Calculated properties

[r2SCAN] Si in the symmetric tilt Σ3(112)/[1-10] GB of fcc Ir, areal solute density 1/0.72 nm⁻² (remark: not checked against measurements): surface segregation energy from a substitutional site in bulk Ir, solute at its most stable site on either fracture surface (negative if bound) = -1.82 eV
[harmonic transition-state theory on RPBE//rev-vdW-DF2] reaction MoCp2* + H* → Mo(Cp)* + CpH* on Mo(111) (remark: the saddle is only one stage's, and another may be higher; DFT didn't follow the whole path): log10(k_f/s⁻¹) at 200 °C, per site at unit coverages = -2.1, log10(k_f/s⁻¹) at 300 °C, per site at unit coverages = 0.5, log10(k_f/s⁻¹) at 400 °C, per site at unit coverages = 2.4, log10 of the reverse reaction rate per site in s⁻¹ at unit coverages and 300 °C = -2.2
[LAK on r²SCAN geometries] InGaZnO4 with an amorphous structure, O atom (neighbours Ga at 1.91 Å (which has 4 O), Ga at 1.94 Å (4 O), In at 2.20 Å (5 O), Zn at 2.24 Å (4 O); 3.59 Å from the defect) at an O vacancy (charge 0; the missing O was bonded to 1 In, 1 Ga and 2 Zn; nearest metals Ga at 1.7 Å, Zn at 1.8 Å, Zn at 2.3 Å, In at 2.4 Å and Zn at 3.2 Å) (remark: such values missed their lab check; a learned potential made the glass): NQCC C_Q for ¹⁷O = 3.05 MHz, EFG asymmetry parameter η = 0.81
[r²SCAN+rVV10] Er-substituted GaN in the rocksalt structure (Er cation-site fraction 4.17%), fully relaxed Ga46Er2N48 supercell, one special quasi-random structure: Ga effective coordination number = 5.9, mean bond distance of Ga to its bonded neighbours = 2.112 angstrom, Er effective coordination number = 6.0, mean bond distance of Er to its bonded neighbours = 2.266 angstrom, N effective coordination number = 5.9, mean bond distance of N to its bonded neighbours = 2.116 angstrom